Calculated properties

Within r²SCAN+rVV10, the band of the O-H stretch of hydrogen-bonded OH bonded to Si (the 3rd highest in wavenumber of 3 such; one mode per cell) at the reacting site after the step O-H* + SiMe3(NEt2) → O-SiMe2(NEt2)* + CH4 on amorphous SiO<sub>2</sub> surface with 4.1 OH groups per nm² (cell area 1.5 nm²) (remark: one small patch, and a learned potential made the glass; the product may have lower forms) is found to have a mean bond distance of the stretching bonds of 1.009 Å, a Cartesian interatomic force constant along the bond of 29.7 eV/Å² and a d(H···N) of 1.75 Å.
the homogeneous gas reaction RuOF<sub>4</sub> + GeH<sub>3</sub> → RuOF<sub>3</sub> + GeH<sub>3</sub>F (abstraction route) was studied in ωB97M-V on a saddle from the learned potential OrbMol-v2 (remark: not checked against measurements; DFT didn't confirm this saddle), where its ΔE<sub>el</sub>(TS) vs. isolated reactants for the S = 1/2 path equals -253.9 kJ/mol.
Within r²SCAN with HSE06 band edges, a Nb atom occupying a Pb lattice site in orthorhombic PbZrO<sub>3</sub> (4h site, 8 O nearest neighbors, mean bond length 2.73 Å, growth limit giving the lowest formation energy, Δμ(Nb) = -4.46 eV and Δμ(Pb) = 0 eV vs. the elemental phases) (remark: not checked against measurements) is found to have a formation energy at the VBM for charge state -3 of 15.95 eV, a formation energy at the VBM for charge state -4 of 19.50 eV and a formation energy with the Fermi level at midgap of 1.80 eV.
Within rev-vdW-DF2, the step CH<sub>3</sub>CH(CH<sub>3</sub>)OH* → CH<sub>3</sub>CH(CH<sub>2</sub>)OH* + H* on hfac-precovered Ir(111) (1.9 hfac/nm²) (1.61 nm² cell, hfac: hexafluoroacetylacetonate) is found to have a r(C···H) of the scissile bond in the transition structure of 1.48 Å, an imaginary frequency of the transition state (magnitude, rigid slab) of 842 cm-1, a transition-state net Bader charge of the adsorbate of 0.24 e and a ZPE(TS) − ZPE(reactant state) of -0.15 eV.